Computed values

Compound	System	Functional	Remark	Result
otherwise hydrogen-terminated Si(001) 2x1 surface with rebonded SB-type steps	reaction H2O(g) → OH* + H* (dissociative adsorption) at the two atoms of the upper terrace's last dimer (bare Si and bare Si), 4.73 nm² surface cell	r2SCAN+rVV10	-	ZPE correction to the activation barrier, relative to the adsorbed state -0.15 eV; zero-point energy correction to the transition-state energy relative to the separated reactants -0.05 eV; ZPE shift of the initial-state adsorption energy (before reaction) 0.09 eV; ZPE(product) − ZPE(separated reactants) 0.01 eV
non-crystalline SiO2 with 4.1 surface OH per nm²	reaction O-H* + O-Hf(OH)3* → (O)2Hf(OH)2* + H2O (condensation; following O-H* + HfCl4 → O-HfCl3* + HCl and then O-HfCl3* + H2O → O-HfCl2(OH)* + HCl and then O-HfCl2(OH)* + H2O → O-HfCl(OH)2* + HCl and then O-HfCl(OH)2* + H2O → O-Hf(OH)3* + HCl; the grafted Hf is bonded to one O and one OH of the surface), 1.45 nm² surface cell	r2SCAN+rVV10	one patch of a glass that a learned potential made	ZPVE correction to the activation barrier -0.07 eV
Si0.5Ge0.5(100), with OH on each dimer's Si and H on its Ge, on alternate sides of the row	etch step (*Ge)(*GeH)(*Si)Si(OH) + HBr(g) → (*Ge)(*GeH)(*Si)SiBr + H2O(g) (HBr replacing OH), at the Si that starts bonded to O at 1.66, Si at 2.36, Ge at 2.40 and Ge at 2.47 Å, whose 1.66 Å bond breaks, 1.22 nm² cell	r2SCAN+rVV10	one random arrangement of the alloy	zero-point energy correction to the barrier relative to the adsorbed reactant 0.09 eV; ZPE correction to the transition-state energy relative to the separated reactants 0.14 eV; zero-point energy term in the adsorption energy of the pre-reaction complex 0.05 eV; zero-point contribution to ΔE_rxn from separated reactants to separated products 0.07 eV
Ge(100)-(2×1) slab fully Cl-capped at the dimers, one Cl per dimer atom	etch step H(g) → H (on its neighbour Ge), with the surface's Ge-Ge parted (the first reaction of H• near the Ge-Ge back bond of (*Ge)2GeCl2; once the site has reacted with 1 Cl2), 1.28 nm² surface cell	r2SCAN+rVV10	includes the strain of a crowded layer; the saddle may be that of another motion	ZPE correction to the activation energy from the adsorbed state 0.01 eV; zero-point energy correction to the transition-state energy, relative to the separated reactants 0.04 eV
β-Si3N4(0001) terminated with 6.0 NH2 and 6.0 NH groups per nm²	reaction Hf-N-H* + Ti(NMe2)4 → Hf-N-Ti(NMe2)3* + HNMe2 (next cycle's ligand exchange; following N-H* + HfCl4 → N-HfCl3* + HCl and then N-HfCl3* + NH3 → N-HfCl2(NH2)* + HCl and then N-HfCl2(NH2)* + NH3 → N-HfCl(NH2)2* + HCl and then N-HfCl(NH2)2* + NH3 → N-Hf(NH2)3* + HCl; the grafted Hf is bonded to one N and two NH2 of the surface), 1.50 nm² surface cell	r2SCAN+rVV10	-	ZPE correction to the activation barrier, relative to the adsorbed state -0.08 eV; zero-point energy correction to the transition-state energy relative to the separated reactants -0.08 eV; ZPE shift of the initial-state adsorption energy (before reaction) 0.00 eV; zero-point vibrational energy (ZPVE) correction to the reaction energy between separated reactants and separated products 0.01 eV